First-principles data

polar orthorhombic (Pca21) ZrO2 with Al on 6.25% of the cation sites and H on 3.12% of the anion sites, stress-free, one quasi-random Zr30Al2O62H2 cell by HSE06 hybrid DFT (remark: not checked against measurements) => calculated E_gap (counting any defect levels) 5.32 eV
wz-ZnO with Ga and compensating vacancies on 12.5% and 6.25% of the cation lattice sites, respectively, cell and ions relaxed to zero stress, single Zn39Ga6O48 SQS cell by HSE06 hybrid DFT (remark: this method missed its lab check) => calculated E_gap (counting any defect levels) 2.46 eV
vdW heterojunction of 1L MgBr2 on 1L HfSe2 with antiparallel AbC-AcB stacking order, stacking listed bottom to top, anions in uppercase, layers strained to a common in-plane lattice constant by HSE06 on r²SCAN+rVV10 geometries (remark: not checked against measurements) => calculated E_gap 1.38 eV
antipolar orthorhombic (Pbca) Hf0.5Zr0.5O2 with Ce on 12.5% of the cation sites, clamped to the polar phase's (001) plane at -2% biaxial strain, in its own lowest orientation, one quasi-random Hf14Zr14Ce4O64 cell by HSE06 on r²SCAN+rVV10 geometries (remark: not checked against measurements) => calculated E_gap (counting any defect levels) 4.01 eV
one-layer CuAlP2Se6 sheet adopting the CuInP2S6 structure, upward dipole, relaxed starting from a polar structure by HSE06 on r²SCAN+rVV10 geometries (remark: not checked against measurements; another form is lower than the polar one) => calculated E_gap 2.41 eV
vdW heterojunction of 1L MgBr2 on 1L ZrSe2 with antiparallel AbC-BaC stacking order, stacking listed bottom to top, anions in uppercase, layers strained to a common in-plane lattice constant by HSE06 on r²SCAN+rVV10 geometries (remark: not checked against measurements) => calculated E_gap 1.23 eV
MoSe2, 5 layers, stacked AbA BcB CaC BcB AbA, site letters run upward through the stack, cations lowercase and anions uppercase by HSE06 on r²SCAN+rVV10 geometries (remark: not checked against measurements) => calculated E_gap 1.50 eV
wurtzite ZnO with Cd on 25% of the cation sites, (0001) film at -1% biaxial strain, one quasi-random Zn36Cd12O48 cell, uniform polarization reversal through the layered hexagonal structure by HSE06 on r²SCAN+rVV10 geometries => calculated E_gap (at the transition state) 2.26 eV
ZrO2:Ga (Pca2₁, 6.25% cation-site substitution, 1.56% of O sites vacant for charge balance), (001) layer, +2% biaxial strain, one quasi-random Zr30Ga2O63 structure, lowest polarization-inversion path found with no constraint on the path, 32 formula units by HSE06 on r²SCAN+rVV10 geometries => calculated E_gap (at the transition state) 5.15 eV
wurtzite Al0.67Sc0.33N doped with 16.7% Y on the cation sites, (0001) layer, +3% biaxial strain, one quasi-random Al24Sc16Y8N48 structure, lowest polarization-inversion path found with no constraint on the path, 48 formula units by HSE06 on r²SCAN+rVV10 geometries => calculated E_gap (at the transition state) 2.80 eV
zinc blende GaN with Sr on 25% of the cation sites and Ti on 25% of the cation sites, stress-free, one quasi-random Ga24Sr12Ti12N48 cell by HSE06 on r²SCAN+rVV10 geometries (remark: this method missed its lab check) => calculated E_gap (counting any defect levels) 1.73 eV
perovskite SrZrO3 with 2 Gd for Sr and 1 Sr vacancy in 8 formula units, lowest arrangement found, stress-free, space group Pm by HSE06 on r²SCAN+rVV10 geometries (remark: not checked against measurements; 4f levels left out) => calculated E_gap 5.45 eV
vertically stacked bilayer of PtSSe over PtSe2 (PtSSe ordered S-Pt-Se from below) in AbC AbC stacking, stacking listed bottom to top, anions in uppercase, layers strained to a common in-plane lattice constant by rev-vdW-DF2 with spin-orbit coupling (remark: not checked against measurements) => calculated E_gap 0.25 eV
Hf0.5Zr0.5O2:Er (Pca2₁, 6.25% cation-site substitution, 1.56% of O sites vacant for charge balance), (001) film with εxx = εyy = 0% in the film plane, one Hf15Zr15Er2O63 SQS supercell, homogeneous reversal, former spacer layers carrying the polarization afterwards and former polar layers acting as spacers by HSE06 on r²SCAN+rVV10 geometries (remark: 4f levels left out) => calculated E_gap (at the transition state) 5.25 eV
cation–anion codoped Pca2₁ Hf0.5Zr0.5O2 (Ta on 12.5% of cation sites, N on 6.25% of anion sites), cell and ions relaxed to zero stress, single Hf14Zr14Ta4O60N4 SQS cell by HSE06 hybrid DFT (remark: not checked against measurements) => calculated E_gap (counting any defect levels) 4.48 eV
polar orthorhombic Hf0.5Zr0.5O2 (space group Pca2_1) with 12.5% of the cations replaced by Al and 6.25% by Mo, cell and ions relaxed to zero stress, single Hf13Zr13Al4Mo2O64 SQS cell by HSE06 on r²SCAN+rVV10 geometries (remark: not checked against measurements) => calculated E_gap (counting any defect levels) 3.10 eV
polar o-Hf0.5Zr0.5O2 with 6.25% of the cations replaced by Ce, (001) film with εxx = εyy = +3% in the film plane, one Hf15Zr15Ce2O64 SQS supercell, homogeneous reversal, former spacer layers carrying the polarization afterwards and former polar layers acting as spacers by HSE06 on r²SCAN+rVV10 geometries => calculated E_gap (at the transition state) 3.82 eV
CaO in the rock-salt structure with Be occupying 2 of the 16 Ca sites in the cell, single stress-free SQS cell, P-1 by HSE06 on r²SCAN+rVV10 geometries (remark: not checked against measurements) => calculated E_gap 5.71 eV
Hf0.5Zr0.5O2 + 3.12 at.% Sr (cation basis), orthorhombic Pbca, antipolar, with 1.56% of O sites empty to balance the dopant charge, in-plane cell vectors of the polar phase's (001) plane scaled by -2% biaxial strain, own orientation of lowest energy, one special quasi-random Zr16Hf15SrO63 cell by HSE06 on r²SCAN+rVV10 geometries (remark: not checked against measurements) => calculated E_gap (counting any defect levels) 5.59 eV
(Zn, Sn) co-doped layered hexagonal AlN with 25% Zn and 25% Sn on the cation sites, layers held flat, cell and ions relaxed to zero stress, single Al24Zn12Sn12N48 SQS cell by HSE06 on r²SCAN+rVV10 geometries (remark: this method missed its lab check) => calculated E_gap (counting any defect levels) 1.43 eV
polar orthorhombic HfO2 (space group Pca2_1) with 6.25% of the cations replaced by Ca and 12.5% by Ta, cell and ions relaxed to zero stress, single Hf26Ta4Ca2O64 SQS cell by GGA-PBEsol (remark: not checked against measurements) => calculated E_gap (counting any defect levels) 3.46 eV
wurtzite GaN alloyed with Zn and Ge at 25% and 25% of the cation sites, respectively, cell and ions relaxed to zero stress, single Ga24Zn12Ge12N48 SQS cell by DFT-LDA (remark: the same calculation in HSE06 missed its lab check) => calculated E_gap (counting any defect levels) 0.80 eV
antipolar Pbca phase of HfO2 with Y and Ta substituted on 6.25% and 6.25% of the cation sites, respectively, in-plane cell vectors of the polar phase's (001) plane scaled by -2% biaxial strain, own orientation of lowest energy, one special quasi-random Hf28Y2Ta2O64 cell by GGA-PBEsol (remark: not checked against measurements) => calculated E_gap (counting any defect levels) 3.70 eV
rock salt-type AlN:Be,Ge (4.17% Be, 4.17% Ge, relative to all cations), cell and ions relaxed to zero stress, single Al44Be2Ge2N48 SQS cell by DFT-LDA (remark: the same calculation in HSE06 missed its lab check) => calculated E_gap (counting any defect levels) 3.08 eV